First-principles data

PBEsol (partly with r2SCAN force constants) + T-matrix and Boltzmann transport predicts that Pb on In's site in bixbyite In2O3 [Ia-3] (C2-symmetric In site, charge +1, no free-carrier scattering) (remark: the same calculation in r2SCAN missed its lab check on dopants that give free carriers; the defect's scattering is probably a little low) has a critical defect concentration for a 10% drop in κ$_L$ at room temperature of 1.3e+20 cm⁻³.
HSE06 (partly with r2SCAN force constants) + T-matrix and Boltzmann transport predicts that molybdenum on the gallium site (Mo$_\text{Ga}$) in β-gallium sesquioxide [C2/m] (tetrahedral Ga site, charge +1, 2 unpaired electrons, no free-carrier scattering, averaged over directions) (remark: the same calculation in r2SCAN missed its lab check on dopants that give free carriers; the defect's scattering is probably a little low; leaves out scattering by the defect's spin or reorientation) has a critical defect concentration for a 10% drop in κ$_L$ at room temperature of 1.7e+19 cm⁻³ and a critical defect concentration for a 50% drop in κ$_L$ at room temperature of 4.5e+20 cm⁻³.
PBEsol (partly with r2SCAN force constants) + T-matrix and Boltzmann transport predicts that cobalt on the aluminum site (Co$_\text{Al}$) in wurtzite aluminium nitride [P6$_3$mc] (charge state +2, free-carrier scattering neglected, directionally averaged) (remark: the same calculation in r2SCAN missed its lab check on dopants that give free carriers; the defect's scattering is probably a little low; from a small supercell, whose images affect the defect strongly) has a critical defect concentration for a 10% drop in κ$_L$ at room temperature of 7.3e+18 cm⁻³ and a critical defect concentration for a 50% drop in κ$_L$ at room temperature of 1e+20 cm⁻³.
r2SCAN + T-matrix and Boltzmann transport gives interstitial carbon (C$_\text{i}$) in wurtzite zinc monoxide (+1 charge state with 1 unpaired spin, without phonon-carrier scattering, isotropic average) (remark: this method missed its lab check on dopants that give free carriers; the defect's scattering is probably a little low; leaves out scattering by the defect's spin or reorientation; rough, as an atom is too loosely held to be harmonic) a critical defect concentration for a 10% drop in κ$_L$ at room temperature of 1.4e+19 cm⁻³ and a critical defect concentration for a 50% drop in κ$_L$ at room temperature of 2.2e+20 cm⁻³.
HSE06 (partly with r2SCAN force constants) + T-matrix and Boltzmann transport gives Zn on Si's site in 4H-SiC [P63mc] (4H polytype, hexagonal (h) Si site, charge -1, 1 unpaired electron, no free-carrier scattering, averaged over directions) (remark: the same calculation in r2SCAN missed its lab check on dopants that give free carriers; the defect's scattering is probably a little low; leaves out scattering by the defect's spin or reorientation; rough, as its electronic state depends on the k-points) a critical defect concentration for a 10% drop in κ$_L$ at room temperature of 2e+18 cm⁻³ and a critical defect concentration for a 50% drop in κ$_L$ at room temperature of 4.9e+19 cm⁻³.
HSE06 (partly with r2SCAN force constants) + T-matrix and Boltzmann transport gives interstitial hydrogen (H$_\text{i}$) in zinc telluride [F$\bar{4}$3m] (defects of charge -1, ignoring scattering from mobile carriers) (remark: the same calculation in r2SCAN missed its lab check on dopants that give free carriers; the defect's scattering is probably a little low; rough, as an atom is too loosely held to be harmonic) a critical defect concentration for a 10% drop in κ$_L$ at room temperature of 1.7e+18 cm⁻³ and a critical defect concentration for a 50% drop in κ$_L$ at room temperature of 4.7e+19 cm⁻³.
PBEsol (partly with r2SCAN force constants) + T-matrix and Boltzmann transport gives phosphorus on the oxygen site (P$_\text{O}$) in IGZO [R3m] (ordered model, off-center P at the O site with 3 Ga and 1 Zn neighbors, q = +1, without phonon-carrier scattering, isotropic average) (remark: the same calculation in r2SCAN missed its lab check on dopants that give free carriers; the defect's scattering is probably a little low; the real, disordered material conducts heat much less well) a critical defect concentration for a 50% drop in κ$_L$ at room temperature of 4.8e+20 cm⁻³.